Task: estimate the HISS result for hexagonal FePdS2 [P-6m2] (at 16 GPa) (remark: doubtful).
Answer: spin polarization around the Fermi energy 60.66 % and maximum atom-resolved spin moment 2.920 Bohr magnetons

Q: What does DFT-PBEsol give for monoclinic MnFe5CoGe [P2/m] (+3% biaxial strain in the (100) plane, other dimensions held)?
A: The spin polarization around the Fermi energy is -1.21 %, the maximum atom-resolved spin moment is 2.457 Bohr magnetons, the strain energy E_s is 27.66 meV/atom and the average in-plane stress (σ_xx + σ_yy)/2 (tensile > 0) is 12.19 GPa.

Q: What does MS1 give for FePb4 [P4/mcc]?
A: The spin polarization around the Fermi energy is -9.02 % and the maximum atom-resolved spin moment is 2.724 Bohr magnetons.

Task: estimate the r2SCAN+rVV10 result for L21 MnCo2Al.
Answer: spin polarization around the Fermi energy 22.51 % and maximum atom-resolved spin moment 2.932 Bohr magnetons

When Mn3Si (D0_3, Fm-3m) is measured, the ordered moment is 0.19 μB (for Mn, 4.2 K, B/D sites).
Q: What does HISS give for cubic Mn3Si [Pm-3n]?
A: The spin polarization around the Fermi energy is 30.42 % and the maximum atom-resolved spin moment is 4.208 Bohr magnetons.

Task: estimate the r2SCAN+rVV10 result for trigonal Ta2ReS4Se2 [P3m1] (remark: doubtful: the run may have ended in a false, metastable or unconverged electronic or spin state).
Answer: spin polarization around the Fermi energy -47.17 %

Task: estimate the DFT (r2SCAN) result for hexagonal SrAu3Ni2 [P6/mmm].
Answer: spin polarization around the Fermi energy -43.27 %, arithmetic mean of the Voigt and Reuss shear moduli 48.80 GPa, E_VRH 128.5 GPa, elastic modulus C11 163.3 GPa, elastic modulus C12 82.17 GPa and elastic modulus C13 90.03 GPa

Task: estimate the DFT-PBEsol result for orthorhombic CuCrO4 [Cmcm] (+0.8% uniaxial strain along [100]).
Answer: spin polarization around the Fermi energy -49.82 %, maximum atom-resolved spin moment 0.574 Bohr magnetons, strain energy E_s 0.315 meV/atom and σ_uniaxial (tensile > 0) 1.128 GPa

Q: What does DFT (r2SCAN) give for cubic InCr4NiSe8 [F-43m] (+2.25% uniaxial strain along [001], other dimensions held)?
A: The spin polarization around the Fermi energy is -53.62 %, the maximum atom-resolved spin moment is 3.097 Bohr magnetons and the σ_uniaxial (tensile > 0) is 1.927 GPa.

Task: estimate the rMS-RPBEl result for tetragonal Ti4NbCo5 [P4/mmm] (at 4 GPa).
Answer: spin polarization around the Fermi energy 30.41 %

Task: estimate the DFT (LDA) result for hexagonal TiMoS2Te2 [P-6m2].
Answer: spin polarization around the Fermi energy 17.48 %

Task: estimate the DFT-PBEsol result for a two-dimensional structure of NiO (on the lattice of SnO).
Answer: spin polarization around the Fermi energy -28.67 %

Task: estimate the DFT (r2SCAN) result for tetragonal BaFe2SnO6 [P4/mmm].
Answer: spin polarization around the Fermi energy 36.02 % and maximum atom-resolved spin moment 3.411 Bohr magnetons

Task: estimate the DFT-PBEsol result for tetragonal YFe2CoC [P4/mmm].
Answer: spin polarization around the Fermi energy -45.24 % and maximum atom-resolved spin moment 0.872 Bohr magnetons

Task: estimate the DFT (LDA) result for cubic Cs2KVCl6 [Fm-3m].
Answer: spin polarization around the Fermi energy 100 % and maximum atom-resolved spin moment 1.768 Bohr magnetons

Q: What does DFT (r2SCAN) give for tetragonal Eu4Sb2O [I4/mmm] (+1.6% biaxial strain in the (001) plane)?
A: The spin polarization around the Fermi energy is 98.52 % and the maximum atom-resolved spin moment is 6.578 Bohr magnetons.